DFT results

1. vacant N site near the boundary between Al2O3 and GaN(0001), 4.1 Å deep in GaN from interface 1, the Ga-polar (0001) face of GaN in contact with Al2O3, 4-fold Ga coordinated: DFT (r2SCAN) (remark: one site in one model; shallow levels aren't counted) charge state with minimum formation energy at the GaN VBM 1 e, stable charge state at the CBM of GaN 0.00 e